DFT results

cubic Ru in Fm-3m, No. 225, [110] compression with full transverse and shear relaxation by DFT-r2SCAN (remark: past the first instability in r2SCAN) => min. phonon freq. (8% compressive strain, small-supercell q-points, excl. Γ acoustic modes, imaginary if < 0) -1.12 THz, min. phonon freq. (14% compressive strain, small-supercell q-points, excl. Γ acoustic modes, imaginary if < 0) -5.05 THz
hexagonal WC in P-6m2, No. 187, isostructural with WC, tensile axis [0001], superposed isotropic pressure held at 4 GPa, remaining stresses relaxed, stress and strain with respect to the hydrostatically compressed crystal by DFT-r2SCAN => lowest vibrational frequency of a small supercell strained 10% in tension (rigid translations removed, imaginary shown as negative) 3.19 THz, lowest vibrational frequency of a small supercell strained 12.5% in tension (rigid translations removed, imaginary shown as negative) 3.02 THz
hexagonal BN in P6_3mc, No. 186, wurtzite phase, under pure shear stress on the (10-10) plane in the [-12-10] direction by DFT-r2SCAN => lowest phonon frequency on a small supercell's q-grid at shear strain γ = 21% (zone-center acoustic modes omitted, negative for an unstable mode) 9.81 THz
cubic ZnTe in F-43m, No. 216, under (111)[-1-12] shear, all other stress components relaxed by DFT-r2SCAN => lowest phonon frequency on a small supercell's q-grid at shear strain γ = 31.5% (zone-center acoustic modes omitted, negative for an unstable mode) 0.84 THz
Rh in Fm-3m, in shear on (110) along [1-10], other stresses relaxed by DFT-r2SCAN (remark: run without spin, though a magnetic state lies lower at the highest stress; past the first instability in r2SCAN) => lowest phonon frequency on a small supercell's q-grid at shear strain γ = 17.5% (zone-center acoustic modes omitted, negative for an unstable mode) -0.84 THz, lowest phonon frequency on a small supercell's q-grid at shear strain γ = 21% (zone-center acoustic modes omitted, negative for an unstable mode) -2.75 THz
tetragonal TiAl in P4/mmm, No. 123, L1₀, in-plane biaxial tension on (110) with ε_xx = ε_yy and σ_zz = 0, z normal to the plane by DFT-r2SCAN (remark: past the first instability in r2SCAN) => lowest normal-mode frequency of a small supercell at biaxial strain ε = 6% (centre-of-mass translations omitted, negative for an unstable mode) -1.35 THz, lowest normal-mode frequency of a small supercell at biaxial strain ε = 8% (centre-of-mass translations omitted, negative for an unstable mode) -2.00 THz, lowest normal-mode frequency of a small supercell at biaxial strain ε = 12% (centre-of-mass translations omitted, negative for an unstable mode) -3.07 THz, lowest normal-mode frequency of a small supercell at biaxial strain ε = 18% (centre-of-mass translations omitted, negative for an unstable mode) -4.09 THz